intermetallic MoPd<sub>3</sub> (I4/mmm) | DFT-HSE06 | bulk modulus B 235 GPa
ordered TiCuSiAs<sub>0.5</sub>P<sub>0.5</sub> (P4mm) | DFT-PBEsol | bulk modulus B 144 GPa
zirconium molybdenum sulfide (ZrMoS<sub>4</sub>) (Pmmn) | HSE06+D3(BJ) | bulk modulus B 59 GPa
Hf3MoC4 (Cmmm) | DFT-PBEsol | bulk modulus B 276 GPa
potassium tin hydride (K<sub>2</sub>SnH<sub>6</sub>) (Fm-3m) | DFT (LDA) | bulk modulus B 20 GPa
sodium titanium chromium telluride (Na<sub>2</sub>TiCrTe<sub>4</sub>) (P2/m) | MACE-MPA-0 (machine-learned potential) | bulk modulus B 32 GPa
magnesium zinc oxide (MgZn<sub>2</sub>O<sub>3</sub>) (P3m1) | DFT-PBEsol | bulk modulus B 137 GPa
Ca<sub>4</sub>SeSF<sub>4</sub> (C2/m) | SevenNet-0 (machine-learned potential) | bulk modulus B 60 GPa
tantalum gallium boride (Ta<sub>2</sub>GaB) (R3m) | PET-OMAD-S (machine-learned potential) | bulk modulus B 170 GPa
intermetallic MoAg<sub>3</sub> (Pmmm) | EAM (force field) (remark: doubtful: it relaxed to a cell whose proportions differ from the given one's by over 8%) | bulk modulus B 110 GPa
zinc germanide (Zn<sub>2</sub>Ge) (Fm-3m) | PET-MAD-S 1.6 (machine-learned potential) | bulk modulus B 69 GPa
LaGaOSeS (P2<sub>1</sub>/m) | DFT-PBEsol | bulk modulus B 80 GPa
gallium tantalum oxide (GaTaO<sub>4</sub>) (F-43m) | DFT-PBEsol | bulk modulus B 94 GPa
intermetallic Mg<sub>3</sub>Zn<sub>2</sub>Ag<sub>3</sub> (P-62m) | DFT-PBEsol | bulk modulus B 63 GPa
intermetallic ScAgSn<sub>2</sub> (P4/mmm) | DFT-PBEsol | bulk modulus B 81 GPa
Pb4CdSe5 (R-3m) | GFN1-xTB (tight binding) | bulk modulus B 73 GPa